Calculated properties

When an interstitial Al atom in c-boron nitride (at the global minimum of its migration energy profile) is calculated with DFT-PBEsol (remark: not checked against measurements), the relaxation volume in charge state +3 with the Fermi level at the valence band maximum is 16.3 Å^3 and the relaxation volume (charge state +3, electron reservoir at the CBM) is 17.6 Å^3.
We ran DFT-r2SCAN on an interstitial Pt atom in diamond (carbon) (at the global minimum of its migration energy profile) (remark: a rival form or path lies close; this method missed its lab check) and found that its defect relaxation volume for q = 0 is 24.8 Å^3.